Ge2Te3 [P-31m], +1% uniaxial strain along [0001]
functional: DFT (LDA)
calculated band gap: 0.00 eV

ordered ScTe$_{0.75}$Se$_{0.25}$ [Cmmm, No. 65], +2.4% uniaxial strain along [100], other dimensions held
functional: DFT-PBEsol
calculated band gap: 0.00 eV

MnCo$_2$Zn [Fm-3m, No. 225]
functional: hybrid DFT (HSE06)
calculated band gap: 0.00 eV

Y2AuCu [Fm-3m]
functional: PET-MAD-S 1.6 (machine-learned potential)
volume: 22.1 Å³ per atom

Nb5Ir [C2/m]
functional: hybrid DFT (HSE06)
density of states within about 0.2 eV of the Fermi level: 0.444 states/eV per atom

chalcopyrite CuBSe$_2$, -4.5% biaxial strain in the (001) plane, other dimensions held
functional: GLLB-SC
calculated band gap: 2.66 eV

Zn$_2$SnTe$_3$ [P-3m1, No. 164]
functional: MACE-MPA-0 (machine-learned potential)
formation energy: -0.23 eV per atom

EuAuZn2Ge (europium gold zinc germanide) [I4mm, #107]
functional: DFT (r2SCAN)
spin polarisation near the Fermi level: 68.68 %
shear modulus (Hill average): 36.36 GPa
Young's modulus (Hill average): 94.65 GPa
elastic constant C11: 138.4 GPa
elastic constant C12: 28.19 GPa
elastic constant C13: 64.49 GPa

BaCo$_2$F$_6$ [P-31m, No. 162]
functional: hybrid DFT (HSE06)
magnetic moment: 0.67 μB per atom

YScGaN$_3$ [Imm2, No. 44], at 2.5 GPa
functional: DFT (LDA)
electron effective mass: 0.34 electron masses

ScICl [P1, No. 1], Cm order
functional: rev-vdW-DF2
volume: 28.3 Å³ per atom

Sc$_6$WO$_{12}$ [R-3, No. 148], at 1.5 GPa
functional: AK13
hole mass (harmonic mean over directions): 1.368 m_e